Computed values

GaAl2B2N5 (space group Imm2) was studied in HSE06, where its formation energy equals -0.96 eV per atom. TaW7 (space group P4/mmm) was studied in SCAN+rVV10 (remark: doubtful: it includes the strain energy of another functional's geometry), where its formation energy equals -0.05 eV per atom. Within PBEsol, AgBPbO4 (space group I-4) is found to have a formation energy of -1.22 eV per atom. Within r²SCAN, InScAu2Si2 (space group P-6m2) is found to have a formation energy of -0.43 eV per atom. Y2ZnGeO6 (space group R3) was studied in SevenNet-0 (machine-learned potential), where its formation energy equals -2.56 eV per atom. Within LDA, InGaAs2O8 (space group P-1) is found to have a formation energy of -1.59 eV per atom. K2NaTiOF5 (space group I4mm) was studied in AM05, where its formation energy equals -3.11 eV per atom. Within r2SCAN-L, Pt6Si3Ge (space group C2/m) (remark: doubtful: it includes the strain energy of another functional's geometry) is found to have a formation energy of -0.51 eV per atom. KNaCdTe2 (space group I-4m2) was studied in r2SCAN+D3(BJ), where its formation energy equals -0.94 eV per atom. La2CdSi (space group Fm-3m) was studied in r2SCAN+D3(BJ), where its formation energy equals -0.48 eV per atom. BaSrI4 (space group R-3m) was studied in r²SCAN, where its formation energy equals -2.15 eV per atom. Within PET-MAD-S 1.6 (machine-learned potential), AlBNP (space group Pmm2) (remark: doubtful: it relaxed to a cell whose proportions differ from the given one's by over 8%) is found to have a formation energy of -0.42 eV per atom. Within SCAN, Cu7Al (space group Fm-3m) (remark: doubtful: it includes the strain energy of another functional's geometry) is found to have a formation energy of -0.13 eV per atom. Within r2SCAN+rVV10, VSn3S5Se3 (space group Pm) is found to have a formation energy of -0.61 eV per atom. ordered Sn0.25Ge0.75S2 (space group P1) was studied in HSE06, where its formation energy equals -0.29 eV per atom. PtNi3O6 (space group R3) was studied in r²SCAN, where its formation energy equals -0.96 eV per atom.